Relaxed structures from a DFT study of Co at the Σ17 (410)[001] symmetric tilt grain boundary in fcc Cu

They can include metastable forms and reference structures, such as a clean host or a free molecule. Learned potentials proposed many of the starting structures, and made any amorphous part.

A bicrystal and its third vector (CoCu161, net moment 2 μB), relaxed in r2SCAN:
162
Lattice="5.3635 -7.3714 0 5.3635 7.3714 0 0 0 23.9873" pbc="T T T"
Cu 3.58 -4.215 -0.001
Cu 7.156 -4.215 -0.001
Cu 1.793 -2.364 -0.001
Cu 5.368 -2.364 -0.001
Cu 8.943 -2.364 -0.001
Cu 3.581 -0.56 -0.001
Cu 7.155 -0.56 -0.001
Cu 5.368 3.157 -0.001
Cu 5.368 6.811 -0.001
Cu 5.368 -5.792 1.154
Cu 3.581 1.579 1.154
Cu 7.155 1.579 1.154
Cu 1.793 -0.206 1.534
Cu 5.368 -0.206 1.535
Cu 8.943 -0.206 1.534
Cu 3.581 -2.044 1.855
Cu 7.156 -2.044 1.855
Cu 5.368 5.327 1.855
Cu 5.368 -3.659 2.198
Cu 3.58 3.712 2.199
Cu 7.156 3.712 2.199
Cu 1.793 2.006 2.742
Cu 5.368 2.007 2.744
Cu 8.944 2.006 2.742
Cu 5.368 -7.179 3.211
Cu 3.58 0.193 3.213
Cu 7.156 0.193 3.213
Cu 1.793 -1.551 3.622
Cu 5.368 -1.551 3.623
Cu 8.943 -1.551 3.622
Cu 3.581 -3.251 4.033
Cu 7.156 -3.251 4.033
Cu 5.368 4.121 4.033
Cu 5.368 -4.967 4.447
Cu 3.579 2.404 4.448
Cu 7.157 2.404 4.448
Cu 1.792 0.651 4.907
Cu 5.368 0.652 4.907
Cu 8.944 0.651 4.907
Cu 3.58 -1.099 5.367
Cu 7.156 -1.099 5.366
Cu 5.368 6.273 5.366
Cu 5.368 -2.826 5.794
Cu 3.58 4.545 5.792
Cu 7.156 4.545 5.792
Cu 3.582 -4.546 6.2
Cu 7.155 -4.546 6.2
Cu 5.368 2.826 6.199
Cu 5.368 -6.272 6.626
Cu 3.579 1.099 6.624
Cu 7.157 1.099 6.624
Cu 1.792 -0.651 7.083
Cu 5.368 -0.651 7.082
Cu 8.945 -0.651 7.083
Cu 3.58 -2.405 7.545
Cu 7.157 -2.405 7.545
Cu 5.368 4.967 7.543
Cu 5.368 -4.12 7.963
Cu 3.579 3.25 7.959
Cu 7.157 3.25 7.959
Cu 5.368 1.549 8.367
Cu 1.792 1.551 8.37
Cu 8.945 1.551 8.369
Cu 3.58 -0.193 8.776
Cu 7.157 -0.193 8.776
Cu 5.368 7.179 8.78
Cu 1.792 -2.007 9.248
Cu 5.368 -2.006 9.247
Cu 8.945 -2.007 9.248
Cu 3.58 -3.714 9.8
Cu 7.157 -3.714 9.8
Cu 5.368 3.657 9.79
Cu 5.368 -5.326 10.142
Cu 3.583 2.04 10.134
Cu 7.154 2.04 10.134
Cu 1.794 0.203 10.457
Cu 5.368 0.205 10.455
Cu 8.943 0.203 10.457
Cu 3.581 -1.576 10.836
Cu 7.156 -1.576 10.836
Cu 5.368 5.788 10.838
Cu 5.368 -6.816 11.993
Co 5.368 -3.15 11.992
Cu 3.584 0.559 11.993
Cu 7.152 0.559 11.993
Cu 1.799 2.352 11.993
Cu 5.368 2.369 11.993
Cu 8.938 2.352 11.993
Cu 3.573 4.213 11.992
Cu 7.164 4.213 11.991
Cu 3.581 -1.577 13.15
Cu 7.156 -1.577 13.149
Cu 5.368 5.788 13.147
Cu 1.794 0.203 13.529
Cu 5.368 0.205 13.53
Cu 8.943 0.203 13.529
Cu 5.368 -5.326 13.843
Cu 3.583 2.04 13.851
Cu 7.154 2.04 13.851
Cu 3.58 -3.714 14.185
Cu 7.157 -3.714 14.185
Cu 5.368 3.657 14.195
Cu 1.792 -2.007 14.738
Cu 5.368 -2.006 14.738
Cu 8.945 -2.007 14.738
Cu 3.579 -0.193 15.21
Cu 7.157 -0.193 15.21
Cu 5.368 7.179 15.205
Cu 5.368 1.549 15.619
Cu 1.792 1.551 15.616
Cu 8.945 1.551 15.616
Cu 5.368 -4.12 16.023
Cu 3.579 3.25 16.026
Cu 7.157 3.25 16.026
Cu 3.58 -2.405 16.441
Cu 7.156 -2.405 16.441
Cu 5.368 4.967 16.443
Cu 1.792 -0.651 16.902
Cu 5.368 -0.651 16.903
Cu 8.945 -0.651 16.902
Cu 5.368 -6.272 17.359
Cu 3.579 1.099 17.362
Cu 7.157 1.099 17.362
Cu 3.582 -4.546 17.786
Cu 7.155 -4.546 17.786
Cu 5.368 2.825 17.786
Cu 5.368 -2.826 18.192
Cu 3.58 4.545 18.193
Cu 7.156 4.545 18.193
Cu 3.58 -1.099 18.619
Cu 7.156 -1.099 18.619
Cu 5.368 6.273 18.62
Cu 1.792 0.651 19.078
Cu 5.368 0.651 19.078
Cu 8.944 0.651 19.078
Cu 5.368 -4.967 19.538
Cu 3.579 2.404 19.538
Cu 7.157 2.404 19.538
Cu 3.581 -3.251 19.953
Cu 7.156 -3.251 19.953
Cu 5.368 4.121 19.952
Cu 1.793 -1.551 20.364
Cu 5.368 -1.551 20.362
Cu 8.943 -1.551 20.364
Cu 5.368 -7.179 20.774
Cu 3.58 0.193 20.773
Cu 7.156 0.193 20.773
Cu 1.793 2.006 21.244
Cu 5.368 2.007 21.242
Cu 8.944 2.006 21.244
Cu 5.368 -3.659 21.787
Cu 3.58 3.712 21.787
Cu 7.156 3.712 21.787
Cu 3.581 -2.044 22.131
Cu 7.156 -2.044 22.131
Cu 5.368 5.327 22.131
Cu 1.793 -0.206 22.452
Cu 5.368 -0.206 22.45
Cu 8.943 -0.206 22.452
Cu 5.368 -5.792 22.832
Cu 3.581 1.579 22.832
Cu 7.155 1.579 22.831

A bicrystal and its third vector (CoCu53, net moment 2 μB), relaxed in r2SCAN:
54
Lattice="3.5757 0 0 -1.7878 7.3714 0.0001 -0.0002 0.0003 23.9841" pbc="T T T"
Cu 1.791 3.162 0
Cu 0.003 5.013 0
Cu 1.791 6.82 0
Cu 0.003 1.587 1.155
Cu 0.003 7.173 1.537
Cu 1.791 5.335 1.855
Cu 0.003 3.72 2.2
Cu 1.791 2.014 2.743
Cu 0.003 0.201 3.214
Cu 0.003 5.827 3.624
Cu 1.79 4.127 4.033
Cu 0.003 2.411 4.448
Cu 1.79 0.656 4.908
Cu 1.79 6.276 5.366
Cu 0.003 4.547 5.793
Cu 1.79 2.827 6.203
Cu 0.003 1.099 6.625
Cu 0.003 6.718 7.08
Cu 1.79 4.962 7.545
Cu 0.003 3.247 7.964
Cu 1.79 1.546 8.368
Cu 1.79 7.174 8.774
Cu 0.002 5.361 9.246
Cu 1.79 3.652 9.803
Cu 0.002 2.034 10.137
Cu 1.79 0.196 10.454
Cu 1.79 5.789 10.834
Cu 0.003 0.549 11.992
Cu 1.79 2.346 11.992
Co 0.002 4.219 11.993
Cu 1.791 5.79 13.15
Cu 1.791 0.196 13.53
Cu 0.003 2.035 13.846
Cu 1.791 3.652 14.181
Cu 0.003 5.362 14.738
Cu 1.791 7.175 15.21
Cu 1.791 1.547 15.616
Cu 0.003 3.247 16.02
Cu 1.791 4.963 16.439
Cu 0.003 6.719 16.904
Cu 0.003 1.1 17.359
Cu 1.791 2.828 17.781
Cu 0.003 4.547 18.191
Cu 1.791 6.277 18.618
Cu 1.791 0.657 19.076
Cu 0.003 2.411 19.536
Cu 1.791 4.128 19.95
Cu 0.003 5.828 20.36
Cu 0.003 0.202 20.77
Cu 1.791 2.015 21.241
Cu 0.003 3.72 21.783
Cu 1.791 5.336 22.129
Cu 0.003 7.174 22.447
Cu 0.003 1.589 22.829
